DFT results

Compound, Space group, System, Theory, Remark, Axial ⁶³Cu hyperfine coupling b (A∥ = a + 2b) [MHz]
quartz (SiO2), "P3221, trigonal", "Cu-for-Si substitution, charge -2, spin 1/2, about C2 symmetry, nucleus: Cu with 4 O at 1.87 to 1.93 Å, part of the defect and with the most spin", DD-PBE0 on HSE06 geometries, "transition-metal guests' couplings missed their lab check; the orbital term is left out, and may be large", -307